DFT results

Within SevenNet-l3i5+D3(BJ) (machine-learned potential), Cs2SnCl3I3 [R3m] is found to have a formation energy per atom of -1.44 eV per atom.
Nb₃Mo₃Co₇ [R3m] (-1% [0001] uniaxial strain) was studied in r2SCAN meta-GGA, where its atomic volume equals 12.8 Å^3/atom.
cinnabar-type HgSe (lattice fixed to that of HgS) was studied in HSE06 hybrid DFT, where its calculated minimum direct energy gap equals 1.209 eV. In the lab, unstrained HgSe (F-43m) shows a band gap of 0.0 eV (zero-gap material).
Within SevenNet-0 (machine-learned potential), ordered Ga₀.₅In₀.₅Sb [P3m1] is found to have a lowest Γ-point phonon frequency excluding acoustic modes (imaginary reported as negative) of 41.34 1/cm.
Within PBE+U, Li₄Ni₃WO₈ [R3̄m] is found to have a largest on-site spin moment of 1.760 μB.
Within GGA-PBE, SnZrO₃ [Pm3̄m] (lattice fixed to that of PbZrO₃) is found to have a C44 of 59.74 GPa, a ν_H of 0.289, a v_L (polycrystal) of 6.539 km s⁻¹, a v_t (polycrystal) of 3.559 km s⁻¹ and an elastic-constant Debye temperature T_D of 481.1 K.
TlAsF6 [R-3] was studied in r2SCAN+rVV10, where its electron effective mass m* equals 0.88 m0.
Within GGA-PBEsol, tetragonal BaO₂ (+1% [100] uniaxial strain) is found to have a calculated band-gap energy of 2.07 eV.